We ran DFT (PBE) on monoclinic TaNb5As3P3 (space group Cm) ([010], [001] shear strain component = +1.2%) and found that its DOS within ~0.4 eV of E_F is 0.282 states/eV per atom.
When hexagonal Zr3Al3C5 (space group P6_3/mmc) (+2% biaxial strain parallel to (0001), zero out-of-plane strain) is calculated with DFT (PBEsol), the DOS within ~0.4 eV of E_F is 0.100 states/eV per atom, the energy relative to the unstrained structure is 15.58 meV atom⁻¹ and the average in-plane stress (tensile positive) is 9.931 GPa.